| crystal | space group | theory | remark | site magnetic moment (max.) [Bohr magnetons] | spontaneous magnetization [T] | energy of the lowest non-ferromagnetic order relative to the ferromagnetic state [meV per magnetic atom] |
|---|---|---|---|---|---|---|
| LuFe7(PO4)8 | #1 | r²SCAN+U | the magnetic order is undecided | 3.86 | 0.08 | -14.1 |
| KY7Mo8F48 | #2 | r²SCAN+U | the magnetic order is undecided | 1.74 | 0.24 | 0.0 |